| compound | symmetry | theory | field gradient Vzz (Ag) [×10²¹ V/m²] | field gradient's asymmetry (Ag) | field gradient Vzz (Ba) [×10²¹ V/m²] | field gradient's asymmetry (Ba) | quadrupole coupling size (Ba) [MHz] | highest NQR line (Ba) [MHz] |
|---|---|---|---|---|---|---|---|---|
| BaAgScSe3 | P21/m | r2SCAN+rVV10 | 2.36 | 0.32 | 2.85 | 0.64 | 16.3 | 8.68 |